Simulation summary

## BaIr6B4 in P6/mmm
r2SCAN results
formation enthalpy: -0.3 eV per atom

## NaCaBiSnTe4 in Pmmm
r²SCAN+rVV10 results
magnetic moment: 0.0 μB per atom